| Crystal | Symmetry | Method | Result |
|---|---|---|---|
| vacancy-ordered double perovskite cesium tellurium iodide | - | r2SCAN+rVV10 | density of states effective mass for electrons 0.71 m₀; Nc at room temperature 1.5e+19 per cm³; spacing of the two lowest CBs 1.27 eV; hole effective mass 1.3 m₀; mdh* 8.1 m₀; Nv at room temperature 5.8e+20 per cm³ |
| KCu2TcCl8 | P-1 | r2SCAN+rVV10 | density of states effective mass for electrons 6.6 m₀; Nc at room temperature 4.2e+20 per cm³; gap to the next-higher conduction band in the same spin channel 0.73 eV; hole effective mass 7.8 m₀; mdh* 7.7 m₀; Nv at room temperature 5.3e+20 per cm³ |
| RaFeRuO6 | P312 | r2SCAN+U | density of states effective mass for electrons 7.4 m₀; Nc at room temperature 5.1e+20 per cm³; gap to the next-higher conduction band in the same spin channel 0.27 eV; hole effective mass 1.8 m₀; mdh* 3.6 m₀; Nv at room temperature 1.7e+20 per cm³ |
| Tl3PaU3S8 | R-3m | r2SCAN+rVV10 | density of states effective mass for electrons 0.42 m₀; Nc at room temperature 6.8e+18 per cm³; gap to the next-higher conduction band in the same spin channel 0.16 eV; energy separation to the opposite-spin conduction band minimum 0.40 eV; hole effective mass 0.83 m₀; mdh* 0.76 m₀ |